Simulation summary

## hexagonal CsBrCl2 (cesium dichlorobromide) [P6_3/mmc, no. 194], (0001) biaxial strain, ε = +3%
TASK results
CBM effective mass: 3.65 m₀

## γ-germanium nitride, (110) biaxial strain, ε = -2.4%
AK13 results
orientationally averaged effective hole mass (harmonic average): 0.955 m₀
median optical transition energy: 9.186 eV

## trigonal B2CaF8 [P-3m1, no. 164]
rev-vdW-DF2 results
heat of formation: -3.3 eV/atom

## triclinic Ag4AuLa2Pd [P1, no. 1], P1 chemical order, 67% hetero-pairs
DFT-HSE06 results
electronic DOS in a window of about ±0.4 eV centered on the Fermi energy: 0.311 states/eV per atom